r2SCAN meta-GGA gives InTaO4 [I41md] a shear modulus of elasticity of 83 GPa and a Young's modulus (Y) of 219 GPa. r2SCAN+U predicts that orthorhombic PbCu2WO6 [Pbca, #61] has a shear modulus of elasticity of 30 GPa and a Young's modulus (Y) of 77 GPa. DFT-LDA predicts that trigonal RePt2 [P-3m1, #164] has a shear modulus of elasticity of 125 GPa and a Young's modulus (Y) of 333 GPa. r2SCAN+rVV10 predicts that rhombohedral Be5Se4S [R3m, #160] has a shear modulus of elasticity of 59 GPa and a Young's modulus (Y) of 144 GPa.